PbTiO3 (C2/m) by HSE06 hybrid DFT => mean distance from the Ti site to its 6 nearest neighbours 1.976 Å
Ti3WSSe7 (Pm) by r²SCAN+rVV10 => mean distance from the Ti site to its 6 nearest neighbours 2.542 Å
TiZrS3Se (Cm) by r²SCAN+D3(BJ) => mean distance from the Ti site to its 6 nearest neighbours 2.484 Å
NbWTiC3 (Cm) by r2SCAN meta-GGA => mean distance from the Ti site to its 6 nearest neighbours 2.260 Å
TiSnSe2Te2 (C2/m) by GGA-PBEsol => mean distance from the Ti site to its 6 nearest neighbours 2.626 Å
TiS2 (C2/m) by r2SCAN meta-GGA => mean distance from the Ti site to its 6 nearest neighbours 2.421 Å
Ti4PAsBiSb (P2/m) by r2SCAN meta-GGA => mean distance from the Ti site to its 6 nearest neighbours 2.697 Å
ZrTi2SSe5 (Cm) by r²SCAN+rVV10 => mean distance from the Ti site to its 6 nearest neighbours 2.534 Å
TiGeO4 (P2/c) by r2SCAN meta-GGA => mean distance from the Ti site to its 6 nearest neighbours 1.962 Å
TaTi2CN2 (Cm) by r2SCAN meta-GGA => mean distance from the Ti site to its 6 nearest neighbours 2.190 Å
K2CaTiS4 (P2/m) by HSE06 hybrid DFT => mean distance from the Ti site to its 6 nearest neighbours 2.499 Å
Ti2Pt2S6TeSe (Cm) by r²SCAN+D3(BJ) => mean distance from the Ti site to its 6 nearest neighbours 2.478 Å